Calculated properties

| formula | space group | system | functional | remark | result |
|---|---|---|---|---|---|
| Hf4IrAs(101) surface | P4/mcc, No. 124 | 6.3 Å film | r2SCAN+rVV10 | doubtful: the differences between the cells may be largely numerical noise or rounding | work function 3.86 eV |
| CaPdAgSi2(100) surface | I-4m2, No. 119 | 8.4 Å film | r2SCAN+D3(BJ) | doubtful | density of states within about 0.2 eV of the Fermi level 0.467 states/eV per atom |
| In5P2As2Sb | Cm, No. 8 | - | HSE06 | - | volume 28.5 Å³/atom |
| NbSe2Br2 | C2/m, No. 12 | phosphorus substituting for selenium (P_Se) (site 1 of 2), 1 in 20 | r2SCAN+D3(BJ) | - | lattice constant a 6.658 Å; lattice constant b 11.74 Å; lattice constant c 7.071 Å; mean distance from the doped site to its nearest neighbour 2.207 Å; change in volume per atom -0.241 % |
| L12 Pd3Sn | - | titanium substituting for tin (Ti_Sn), 1 in 8 | PBEsol | - | substitution energy -0.57 eV |
| GeBi2Se4 | R3m | sheet, 1 layer | r2SCAN+rVV10 | - | cleavage energy 0.34 J/m2 |
| Y3Co2Al9 | Immm, No. 71 | neutral aluminum-site vacancy (V_Al) (10-fold site), 28-atom cell | HSE06 | - | density of states within about 0.4 eV of the Fermi level 0.326 states/eV per atom |
| Ag3InGa3 | P63/mmc | - | PBEsol | - | formation energy 0.04 eV/atom |
| AgPd23Cu8B4 | P4mm, No. 99 | - | PBEsol | - | density of states within about 0.4 eV of the Fermi level 0.588 states/eV per atom |
| Pb2SnS3(010) surface | Pmmn, No. 59 | 12.4 Å film | HSE06 | - | calculated smallest direct gap 1.952 eV |
| Rb2WBr6(111) surface | Fm-3m, No. 225 | 6.0 Å film | r²SCAN | - | mean distance to the nearest neighbour 2.757 Å; distance between the film's outermost nuclei 2.937 Å; shortest distance between two atoms 2.535 Å |
| CsKPdH4 | I-4m2, No. 119 | barium substituting for cesium (Ba_Cs), 1 in 4 | MS1 | doubtful: it includes the strain energy of another functional's geometry | substitution energy -0.60 eV |